DFT results

Within r2SCAN+rVV10 with HSE06 band edges, an Ag$_{2}$SiS$_{3}$(001)/HoN(100) stack (remark: 4f levels left out) is found to have a valence band offset E$_{v}$(Ag$_{2}$SiS$_{3}$) − E$_{v}$(HoN) of -1.59 eV and a conduction band offset E$_{c}$(Ag$_{2}$SiS$_{3}$) − E$_{c}$(HoN) of 0.0883 eV.

When Si3Zr5 (P63/mcm) is measured, the density is 5.99 g/cm³. Within DFT-r2SCAN, D88 Si$_{3}$Zr$_{5}$ is found to have a ρ of 5.81 g/cm3, an energy above the lowest-energy combination of other phases of 22 meV atom⁻¹, a cohesive energy of 6.17 eV per atom and a D(E$_{F}$) of 0.37 per eV per atom.

Within r2SCAN+rVV10 with HSE06 band edges, RbN$_{3}$(112) with an Au(100) overlayer (remark: this method failed a lab check: a barrier's change between two metals on one substrate) is found to have a barrier height Φ$_{Bn}$ of 3.64 eV and a barrier height Φ$_{Bp}$ of 1.92 eV.

the Co$_{2}$MnSn(111)/NiSi$_{2}$(111) interface was studied in r2SCAN+rVV10, where its work of separation equals 4.31 J m⁻², its shortest distance across the interface equals 2.22 Å and its contact potential difference Φ(Co$_{2}$MnSn) − Φ(NiSi$_{2}$) equals -0.492 eV.

the NiSi$_{2}$(111)/monolayer ZrS$_{2}$ junction was studied in r2SCAN+rVV10 with HSE06 band edges (remark: this method failed a lab check: a barrier's change between two contacts, against spectra), where its barrier height Φ$_{Bn}$ equals 0.433 eV and its barrier height Φ$_{Bp}$ equals 1.55 eV.

Within DFT-r2SCAN, K in Cu is found to have a stacking-fault energy slope of -4.89 mJ/m² per at.%, a pure-metal stacking-fault energy of 51.1 mJ/m² and a volume increase per atom of solute in solid solution of 16.7 Å³.

Within DFT-r2SCAN, Se in the Cu matrix (T = 450 K) is found to have a GB segregation free energy of -0.864 eV, a lowest site segregation energy ΔE$_{seg}$ of -1.11 eV and a volume increase per atom of solute in solid solution of 7.65 Å³.

Within r2SCAN+rVV10 with HSE06 band edges, CoAl(110)/SrO-ended SrTiO$_{3}$(001) (cubic perovskite structure) is found to have a barrier height Φ$_{Bn}$ of 1.13 eV.

P-3m1 PtTe2(0001) on P3121 BaZnO2(10-10) was studied in r2SCAN+rVV10 with HSE06 band edges (remark: this method failed a lab check: a barrier's change between two metals on one substrate), where its barrier height Φ$_{Bn}$ equals 2.19 eV and its barrier height Φ$_{Bp}$ equals 1.79 eV.

a Mo$_{0.25}$W$_{0.75}$Te$_{2}$/ZrSe$_{2}$ van der Waals heterostructure was studied in HSE06 with r2SCAN's spin-orbit shift (remark: unreliable, as it has next to no gap), where its calculated band gap of ZrSe$_{2}$ equals 1.08 eV and its calculated band gap of Mo$_{0.25}$W$_{0.75}$Te$_{2}$ equals 1.22 eV.

P-31c Ti3O(10-11) on Pm-3m CsBr(110), fit 2 was studied in r2SCAN+rVV10 (remark: this method failed a lab check: work of separation), where its work of separation equals 0.528 J m⁻².

Within DFT-r2SCAN, Ho on InAs(001) is found to have an interfacial energy γ of -3.45 J m⁻².

In0.9375Al0.0625As0.875Sb0.125/In0.6875Al0.3125As0.6875Sb0.3125 on GaSb(001) was studied in HSE06 + spin-orbit coupling, where its conduction band offset E$_{c}$(In$_{0.6875}$Al$_{0.3125}$As$_{0.6875}$Sb$_{0.3125}$) − E$_{c}$(In$_{0.9375}$Al$_{0.0625}$As$_{0.875}$Sb$_{0.125}$) equals 0.399 eV, its valence band offset E$_{v}$(In$_{0.9375}$Al$_{0.0625}$As$_{0.875}$Sb$_{0.125}$) − E$_{v}$(In$_{0.6875}$Al$_{0.3125}$As$_{0.6875}$Sb$_{0.3125}$) equals -0.0331 eV, its calculated band gap of In$_{0.9375}$Al$_{0.0625}$As$_{0.875}$Sb$_{0.125}$ equals 0.250 eV and its calculated band gap of In$_{0.6875}$Al$_{0.3125}$As$_{0.6875}$Sb$_{0.3125}$ equals 0.616 eV.

Within DFT-r2SCAN, Mg3MoO6 in R3 is found to have an adhesion work on the Ag(001) surface (r2SCAN meta-GGA) of 0.60 J m⁻².

Within HSE06 + spin-orbit coupling, Si0.125Ge0.875/Ge on Ge(001) is found to have a conduction band offset E$_{c}$(Ge) − E$_{c}$(Si$_{0.125}$Ge$_{0.875}$) of -0.0162 eV, a valence band offset E$_{v}$(Si$_{0.125}$Ge$_{0.875}$) − E$_{v}$(Ge) of -0.0796 eV, a calculated band gap of Si$_{0.125}$Ge$_{0.875}$ of 0.811 eV and a calculated band gap of Ge of 0.716 eV.

Within HSE06 with r2SCAN's spin-orbit shift, a Bi$_{2}$Te$_{3}$/phosphorene van der Waals heterostructure is found to have a calculated band gap of phosphorene of 1.55 eV.